β-ZrMo2O8, (010) biaxial strain, ε = +3% | PBE+U | calculated band-gap energy 3.1 eV